Simulation summary

DFT-r2SCAN gives Sc at the (101̄2)[12̄10] symmetric tilt boundary in hexagonal close-packed Ru (substitutional (Ru replaced), solute loading 5.84 atoms per nm²) a nearest-neighbor Sc-Ru distance (shortest) of 2.66 Å, a min. Sc-Sc interatomic distance, d_min of 2.70 Å, a Bader partial charge on the Sc solute of 1.42 e and a GB expansion along the plane normal, referenced to the clean GB of 0.24 Å.